Computed values

Crystal  Symmetry  Case  experimental value  Theory  Remark  Result
Rb2NaCoF6  Fm-3m  (110) surface, 6.1 Å film  -  rSCAN  -  maximum local spin moment 3.214 μ_B
CrZrN2  P4/mmm  (110) surface, 8.8 Å film  -  DFT (PBE)  -  magnetic moment 0.73 Bohr magnetons per atom
gallium mononitride  -  (10-10)-oriented film, about 8 Å thick, with In for the outermost Ga  -  HSE06@PBE  -  theoretical minimum vertical band gap 1.281 eV
rhombohedral RbLaS2  R-3m, no. 166  V_S (q = 0), under -2% of biaxial strain in the (0001) plane, 28-atom cell, from the pure elements  -  PBE+D4  doubtful: it includes the strain energy of another functional's geometry  formation energy 5.04 eV
orthorhombic HgZn2S2Se  Imm2, no. 44  -  -  Stillinger-Weber (force field)  -  B0 71 GPa
monoclinic HfZrS2Se2  Cm, no. 8  atomically thin sheet, 2 layers  -  r2SCAN+D3(BJ)  doubtful  effective mass of electrons 0.42 mₑ
wurtzite magnesium monoxide  P6_3mc, no. 186  (10-10) facet, 8.6 Å film  -  DFT (PBEsol)  -  ⟨dNN⟩ 1.921 angstrom; slab thickness between the outermost nuclei 6.535 angstrom; minimum interatomic distance 1.887 angstrom
Ag2Cu3Cl4Br  R3m  (11-20) surface, 3.9 Å film  -  DFT (PBE)  -  surface energy γ 0.02 J m⁻²
cubic ZrNi4Zn  F-43m, no. 216  Ti_Zr, 1 in 4  -  DFT (PBEsol)  -  length of lattice vector a 6.650 angstrom; mean dopant-site bond length (CN = 16) 2.753 angstrom; ΔV_atom/V_atom -1.395 %
monoclinic SnSSe  Pm, no. 6  atomically thin sheet, 2 layers  -  PBE+D3  -  theoretical minimum vertical band gap 0.886 eV
rhombohedral Al4P3Sb  R3m, no. 160  -  -  DFT (PBEsol)  -  length of lattice vector a 3.978 angstrom; length of lattice vector c 39.21 angstrom; density 2.990 g/cm3; ⟨dNN⟩ 2.398 angstrom; minimum interatomic distance 2.363 angstrom
Bi4AsTe4Cl  C2/m  -  -  PBE+D3  doubtful: it includes the strain energy of another functional's geometry  formation energy from the elements -0.28 eV per atom
trigonal carbon dioxide  P3_121, no. 152  Ga_C, 1 in 9  -  SevenNet-l3i5 (machine-learned potential)  -  substitution energy E_sub -2.40 eV
tetragonal HfZrCN  P4/mmm, no. 123  (110) facet, 4.6 Å film  -  DFT (PBEsol)  -  vacuum work function 2.71 eV
fcc iridium  Fm-3m, no. 225  V_Ir (q = 0), 27-atom cell, from the pure elements  Ir (Fm-3m): vacancy formation energy = 1.97 eV  GFN1-xTB (tight binding)  -  formation energy -0.49 eV
rhombohedral ZnSiBi2  R3m, no. 160  -  -  PET-MAD-S 1.6 (machine-learned potential)  -  volume 31.0 Å³/atom